Computed values

DD-PBE0 on HSE06 geometries run on monoclinic zirconium oxide (P21/c), defect pair of a N dopant on an O site and a La dopant on a Zr site, charge +3, spin 1/2, on the O site with 3 Zr at a mean 2.09 Å, about C1 symmetry, nucleus: O with 4 Zr at 2.11 to 2.29 Å, 2.56 Å from the atom with the most spin finished: isotropic part of the ¹⁷O hyperfine tensor = -9.21 MHz, A_dip(¹⁷O) (A∥ = A_iso + 2A_dip) = -2.99 MHz, oxygen-17 quadrupole coupling constant (QCC) = -0.89 MHz, Voronoi spin population of the atom = 0.017 electrons
r2SCAN+rVV10 run on clean Pt(111), reaction W(CO)6 → W(CO)5* + CO* (dissociative adsorption), cell cross-section 1.07 nm² parallel to the surface (remark: its electronic state is in doubt) finished: Bader partial charge of the reacting platinum atom at the transition state = 0.01 e, Bader partial charge of the reacting tungsten atom at the transition state = 1.57 e, Bader partial charge of the reacting carbon atom at the transition state = 1.03 e
HSE06 run on interstitial Si near the interface of SiO2 on Si(001) (model 3), a-SiO2, distance to interface 1 = 0.2 Å, q = +2: bonds to 2 O + 2 Si, q = 0: bonds to 1 O + 2 Si (remark: one site in one model; the defect moves or rebonds away from this site; its depth differs with its charge) finished: total spin magnetization in charge state +1 = 1 μB, Si–O bond length, the shortest bond of the Si atom, in charge state +1 = 1.596 Å, intrinsic atomic orbital (IAO) partial charge of Si in charge state +1 = 0.69 e, largest atomic Hirshfeld spin population, on Si, charge state +1 = 0.41 μB
harmonic transition-state theory on rev-vdW-DF2 run on the reaction IrCl(CO)3* → Ir(CO)3* + Cl* on Al/Ir-terminated IrAl(110) precovered with 7.8 H per nm², 1.02 nm² cell (remark: this method missed its lab check on clean surfaces' barriers; a bond is so stretched that an adsorbate may be little more than its pieces; an adsorbed state may be short-lived; may be too fast, as any rise to the separated fragments isn't counted) finished: log10 of the rate constant of the forward reaction in s⁻¹ at 200 °C = 9.9, log10 of the rate constant of the forward reaction in s⁻¹ at 300 °C = 10.4, log10 of the rate constant of the forward reaction in s⁻¹ at 400 °C = 10.8
HSE06 on r2SCAN geometries run on initially bare amorphous HfO2, then modified (O replaced by 2 Br: 0.8 per nm²), recoil ejection of HfBr from the surface, kick along the outward normal to the group HfBr as a whole with ligands that it shared with its neighbours, which has 5 Hf-O and 1 Br-Hf bonds to the surface and whose Hf lies 1.65 Å below the highest atom, 1.19 nm² cell at 0 K (remark: not checked against measurements; a learned potential made the glass) finished: unrelaxed removal energy of neutral HfBr (all atoms fixed) = 20.26 eV
RPBE//r2SCAN+rVV10 run on Si0.5Ge0.5(100)-(2×1), with one H on each dimer atom, etch step (*Ge)(*Si)(*SiH)GeH + HCl(g) → (*Ge)(*Si)GeHCl + *SiH2 (HCl breaking the Ge-Si dimer bond), at the Ge that starts bonded to H at 1.54, Si at 2.40, Si at 2.46 and Ge at 2.44 Å, whose 2.46 Å bond breaks, 1.22 nm² cell (remark: not checked against measurements; one random arrangement of the alloy) finished: initial-state adsorption energy E_ad (negative for binding) = 0.13 eV, product energy relative to the separated reactants = -0.24 eV
ωB97M-V//ωB97X-D3(BJ) run on MoO2F2 + SiCl4 → MoO2ClF + SiCl3F (gas-phase ligand exchange) (remark: not checked against measurements) finished: H(products) − H(reactants) at 298 K = -49.4 kJ mol⁻¹, reaction Gibbs free energy (T = 100 °C, p = 1 bar) = -55.9 kJ mol⁻¹, reaction Gibbs free energy (T = 200 °C, p = 1 bar) = -57.7 kJ mol⁻¹, reaction Gibbs free energy (T = 300 °C, p = 1 bar) = -59.4 kJ mol⁻¹, reaction Gibbs free energy (T = 400 °C, p = 1 bar) = -61.1 kJ mol⁻¹
harmonic transition-state theory on RPBE//rev-vdW-DF2 run on decomposition of adsorbed Co(CH2CCH2)(CO)2 to adsorbed Co(CH2CCH2)(CO) and adsorbed CO on the Co(0001) surface (remark: the saddle has no imaginary mode on a rigid slab; an earlier saddle may be higher) finished: log10 of the rate constant of the forward reaction in s⁻¹ at 200 °C = 13.0, log10 of the rate constant of the forward reaction in s⁻¹ at 300 °C = 13.1, log10 of the rate constant of the forward reaction in s⁻¹ at 400 °C = 13.1, log10 of the backward rate constant in site⁻¹ s⁻¹ at 300 °C and unit coverages = 8.9
PBEsol on HSE06 geometries run on zircon-type ZrSiO4, defect pair of a N dopant on an O site and an Al dopant on a Si site, charge +3, spin 1/2, about C1 symmetry, nucleus: Zr with 8 O at 2.02 to 2.44 Å, 3.31 Å from the atom with the most spin (remark: the isotropic part is numerically unsure by about 3 MHz; the isotropic part lacks core polarization) finished: ⁹¹Zr Fermi contact term A_iso = -15.4 MHz
HSE06 on r2SCAN geometries run on a-InGaO (In:Ga = 1:5), Ga atom (bonded to 5 O at 1.85 to 2.32 Å), non-defective cell, melt-quench realization 5 (remark: such values missed their lab check; a learned potential made the glass) finished: gallium-71 quadrupolar coupling C_Q = -30.6 MHz
HSE06 (partly with r2SCAN force constants) + T-matrix and Boltzmann transport run on bixbyite indium sesquioxide (Ia-3), B dopant on an In site, C2-symmetry In site, charge +3, N↑ − N↓ = 1, off-centre B, free carriers not scattering phonons, 1e20 cm⁻³ defects (remark: the same calculation in r2SCAN missed its lab check on dopants that give free carriers; the defect's scattering is probably a little low; leaves out scattering by the defect's spin or reorientation) finished: phonon thermal conductivity at 300 K with mean free paths limited to 20 nm by boundary scattering = 3.05 W m-1 K-1, phonon thermal conductivity at 300 K with mean free paths limited to 100 nm by boundary scattering = 4.58 W m-1 K-1, phonon thermal conductivity at 300 K with mean free paths limited to 1000 nm by boundary scattering = 7.33 W m-1 K-1
a mean-field microkinetic model on optB88-vdW//rev-vdW-DF2 (worse than guessing on published processes) run on NiAl on Al/Ni-terminated NiAl(110) (thermal ALD, dosing order: Ni(Me-amd)2, AlCl3, H2), doses: 10 Pa for 2 s then 100 Pa for 10 s then 100 Pa for 10 s, with 5 s purges, Me-amd: N,N'-dimethylacetamidinate (remark: this model missed its lab check; growth from the precursor alone may be false; the precursor already loosens a ligand as it lands; the model has no sink for the precursor's carbon, so any that stays limits growth; unlimited, CVD-like growth from an endless supply of gas, off the film's composition, with solid C favoured; not yet steady) finished: net Al loading per cycle at T = 200 °C = 0.015 atoms/nm², net Ni loading per cycle at T = 200 °C = 32 atoms/nm²
LAK on r2SCAN geometries run on a-InGaZnO (In:Ga:Zn = 2:1:1), O atom (neighbours Ga at 1.84 Å (which has 4 O), In at 2.12 Å (4 O), In at 2.18 Å (5 O); 3.22 Å from the defect) at an O vacancy with one H 2.3 Å away (charge 0; as H on metal; the missing O was bonded to 4 In; the metals nearest to the vacant site are In at 1.9 Å, In at 2.3 Å, In at 2.6 Å, In at 2.8 Å and In at 3.5 Å) (remark: a learned potential made the glass; this form is never the stable one in HSE06) finished: site-projected s spin magnetisation (PAW sphere) = 0.007 electrons, on-site p spin magnetisation within the PAW radius = 0.055 electrons
r2SCAN ΔSCF on r2SCAN+rVV10 geometries run on 0.5 ML O(3-fold hollow)/Mo(110)-(2×1), N atom (in C9H17N2Zr; bonded to 2 C and Zr, and to Mo of the surface) of reacted ZrCp(NMe2)3 (split into C9H17N2Zr (on Mo and O) and C2H6N (on Mo)), coverage 0.89 × 10¹⁴ cm⁻² (remark: not checked against measurements; other products may be lower) finished: core-level N 1s binding-energy shift (relative to N bonded to 2 C and Zr in gaseous ZrCp(NMe2)3, a mean over 3 such atoms, after adding the adsorbate-free surface's work function) = 0.52 eV, initial-state part of the N 1s shift (relative to N bonded to 2 C and Zr in gaseous ZrCp(NMe2)3, a mean over 3 such atoms, after adding the adsorbate-free surface's work function) = 2.60 eV, final-state (screening) part of the N 1s shift (relative to N bonded to 2 C and Zr in gaseous ZrCp(NMe2)3, a mean over 3 such atoms, after adding the adsorbate-free surface's work function) = -2.08 eV
binary-encounter-Bethe (BEB) theory on G0W0 levels//ωB97X-D3(BJ) run on gaseous Zr(OMe)4(NHMe2), name: (dimethylamine)tetramethoxozirconium (remark: not checked against measurements) finished: total electron impact ionisation cross-section at 10 eV = 0.157 Å², total electron impact ionisation cross-section at 12 eV = 1.68 Å², total electron impact ionisation cross-section at 15 eV = 4.58 Å², total electron impact ionisation cross-section at 20 eV = 11.9 Å², total electron impact ionisation cross-section at 30 eV = 22.5 Å², total electron impact ionisation cross-section at 50 eV = 31.7 Å²
RPBE run on Ni transport along the (10-12)/[1-210] symmetric tilt grain boundary in hexagonal close-packed Ru (remark: the same calculation in r2SCAN missed its lab check; may depend on the cell's width) finished: change in diffusion activation energy from bulk to boundary (direction of lowest activation energy) = -0.83 eV, lowest grain-boundary diffusion activation energy relative to bulk, including the segregation energy = -1.31 eV
ωB97M-V//ωB97X-D3(BJ) run on gaseous Zr(GeH3)(NMe2)3, name: tris(dimethylamido)(germyl)zirconium finished: Zr 4d component of the MO hosting the attached electron after geometry relaxation of the anion = 85 %, H 1s component of the MO hosting the attached electron after geometry relaxation of the anion = 5 %, fraction of the excess-electron orbital not spanned by the occupied free-atom shells at the anion equilibrium geometry = 4 %, excess-electron orbital RMS radius (optimised anion) = 1.8 Å
PBEsol run on Ta at the coincidence interface of Cu(111) with Ta-terminated trigonal Ta2N(0001), one impurity atom per 0.72 nm², near-coincidence match of 13:9 surface cells, in-plane rotation 13.9°, misfit accommodated by straining Ta2N -1.2% and -1.2% (remark: the same calculation in r2SCAN missed its lab check; an idealized interface, with no sites tried inside the Ta2N; the conductor would break within itself first) finished: Rice-Wang embrittlement energy per solute atom, signed negative for embrittlers and positive for cohesion enhancers, solute ending up on the Cu fracture surface = 0.35 eV
HISS run on beta-trisilicon tetranitride (P63/m), defect pair of a C dopant on a N site and a B dopant on a Si site, N sublattice position coordinated by 3 Si atoms, mean separation 1.73 Å, total spin magnetization 0 μB (charge state 0), 1 μB (charge state -1) (remark: such values missed their lab check) finished: energy released on relaxing charge state 0 from the equilibrium geometry of charge state -1 to its own = 0.91 eV, Huang–Rhys factor for lattice relaxation after the charge-state change -1 → 0, evaluated in charge state 0 = 14, effective harmonic phonon energy of the q = 0 potential energy curve in the 0/-1 configuration coordinate diagram = 55 meV, energy released on relaxing charge state -1 from the equilibrium geometry of charge state 0 to its own = 3.87 eV, Huang–Rhys factor for lattice relaxation after the charge-state change 0 → -1, evaluated in charge state -1 = 76, effective harmonic phonon energy of the q = -1 potential energy curve in the 0/-1 configuration coordinate diagram = 49 meV
HSE06 on r2SCAN geometries run on Mo atom inserted into amorphous GeS2, q = +3, midgap Fermi level, mean over the most stable site in each supercell (remark: not checked against measurements; a learned potential made the glass; the guest binds to a flaw of the glass in some cells; this method may prefer other sites) finished: E_sol vs. isolated Mo atom = -2.94 eV
r2SCAN ΔSCF on r2SCAN+rVV10 geometries run on Si(100)-(2×1) with the dangling bond of every dimer atom saturated by one H, C atom (in C2HCoO2; bonded to O and Co; one of 2 alike) of the adsorbed product of the step Si-H* + CoCp(CO)2 → Si-Co(CO)2* + CpH, coverage 0.85 × 10¹⁴ cm⁻² (remark: not checked against measurements; the product may have lower forms; less sure, as electrons probably drifted into a level that the hole pulls down) finished: core-level C 1s binding-energy shift (relative to C bonded to O and Co in gaseous CoCp(CO)2) = -1.96 eV, final-state (screening) part of the C 1s shift (relative to C bonded to O and Co in gaseous CoCp(CO)2) = -1.92 eV
RPBE on rescaled rev-vdW-DF2 geometries run on N out-diffusion at the Co/Si-terminated CoSi(100) surface, most weakly bound atom of a 5.1 atoms/nm² N adlayer (4 per cell), the rest remaining adsorbed, from its most stable site at a depth of 2.15–4.3 Å to its most stable subsurface site within 2.15 Å of the surface (remark: not checked against measurements; the saddle leads to a state with another adatom moved; not the effective barrier, as the route passes a lower minimum that would trap the atom) finished: saddle-point energy relative to the initial site, ZPE not included = 0.87 eV
r2SCAN+rVV10 run on SrO-terminated tetragonal SrTiO3(001), initially clean, with 7.4 HCl nm⁻² adsorbed, simulation cell with a 1.21 nm² cross-section parallel to the surface (remark: a rebuilt layer, which a real surface needn't reach; from a provisional projection) finished: mean ICOHP of the intact back bonds to Sr, Ti before the modification (surface O bonded to 1 H of the added atoms) = -2.36 eV, mean ICOHP of the intact back bonds to Sr, Ti after the modification (surface O bonded to 1 H of the added atoms) = -1.69 eV
r2SCAN run on Zr substituting for Al at the Σ5 (310)[001] symmetric tilt grain boundary in θ-CuAl2, most stable site, one solute atom per 0.91 nm² finished: smallest Zr-Al spacing around the Zr solute = 2.82 Å, smallest Zr-Cu spacing around the Zr solute = 2.96 Å, q_Bader of the Zr solute = 1.17 e, zirconium solute atomic volume from Voronoi analysis = 18.3 Å^3
rev-vdW-DF2 run on CH3C(O)CHC(CH2)O adsorbed on Si-terminated IrSi(011) (axes b < a < c) precovered with 2.5 OH per nm², 1.57 nm² of surface per periodic cell (remark: this method missed its lab check on clean surfaces) finished: E_form (ref. CH4(g), H2O(g), H2(g)) = 3.54 eV, coverage-induced change in adsorption energy from the clean surface (positive if weaker) = 0.03 eV
binary-encounter-Bethe (BEB) theory on G0W0 levels//ωB97X-D3(BJ) run on gaseous PO2I, name: iododioxophosphorus (remark: this method missed its lab check) finished: peak value of the total electron ionisation cross-section Q_ion = 10.2 Å²
r2SCAN run on amorphous Ga2O3, O atom (bonded to 3 Ga at 1.85 to 1.95 Å), defect-free, quenched sample 8 (remark: such values missed their lab check; a learned potential made the glass) finished: nuclear quadrupole coupling constant C_Q of ¹⁷O = 5.00 MHz, electric field gradient asymmetry parameter = 0.76
PBE0-D3(BJ)//ωB97X-D3(BJ) run on the gas-phase oxygen transfer Rh(hfac)(CO) + N2O → RhO(hfac)(CO) + N2, hfac: hexafluoroacetylacetonate (remark: the same calculation in ωB97M-V missed its lab check on activation energies; a far lower saddle may exist) finished: ΔH‡(298 K) relative to separated reactants on the triplet surface = 110.0 kJ mol⁻¹
r2SCAN+rVV10 run on α-cristobalite SiO2 (101) slab, OCH3 coverage 4.9 nm⁻², etch step (*O)3Si(OCH3) + H2O(g) → (*O)3Si(OH) + CH3OH(g) (H2O replacing OCH3), computational cell spanning 1.63 nm² in the surface plane finished: ZPE correction to E_a (adsorbed state → TS) = -0.05 eV, ZPE(TS) − ZPE(separated reactants) = 0.04 eV, ZPE correction to E_ads (before reaction) = 0.08 eV, ZPE correction to the reaction energy (separated reactants → separated products) = 0.03 eV
r2SCAN run on alpha-aluminium oxide, defect pair of an Y dopant on an Al site and a La dopant on an Al site, q = 0 (remark: such values missed their lab check, which had only other elements) finished: Al 2p binding energy shift relative to defect-free bulk in the initial-state approximation (single atom 4.2 Å from the defect centre) = -0.14 eV
RPBE ΔSCF on r2SCAN+rVV10 geometries run on clean Rh(111), F atom (in F5W; bonded to W, and to Rh of the surface; one of 2 alike) of the adsorbed product of the step WF6 → WF5* + F*, coverage 1.01 × 10¹⁴ cm⁻² (remark: its lab check passed, but had no case like this; the product may have lower forms) finished: F 1s core-level binding energy relative to E_F (calibrated against one experimental peak) = 684.00 eV
r2SCAN+rVV10 run on monoclinic ZrO2, space group P21/c, doped with zinc (3.12% of cation sites) and containing 1.56% compensating oxygen vacancies, Zr31ZnO63 SQS supercell, one configuration, matched to the polar phase's (001) plane at +2% biaxial strain, own lowest-energy orientation (remark: not checked against measurements) finished: minimum pseudocubic lattice parameter = 5.154 Å, b_pc (a_pc ≤ b_pc ≤ c_pc) = 5.160 Å, longest pseudocubic lattice parameter = 5.369 Å